Task: estimate the r2SCAN molecular dynamics result for a recoiling O atom in HfO2 (monoclinic baddeleyite structure, axes a < b < c, β = 99°, bonded to 4 Hf, 192-atom cell at 0 K, kicked along [1 0.07 0.37], 61° from pointing at a bonded neighbour, on a line that passes 0.9 Å from the O atom 2.8 Å ahead, one trajectory after a recoil of 27.1 eV).
Answer: number of vacant Hf sites left 0.00, number of vacant O sites left 1, number of atoms left out of place (interstitial, shifted or on another element's site) 2, number of atoms that took a like atom's site 2 and final distance of the struck atom from its site 3.5 Å